DFT results

LuTaO4 (P-4m2)
functional: PBEsol
lowest optical phonon frequency at Γ (imaginary shown as negative): -126.4 cm-1

FeMn2 (P-3m1)
functional: PET-OMat-S (machine-learned potential)
lowest optical phonon frequency at Γ (imaginary shown as negative): 104.1 cm-1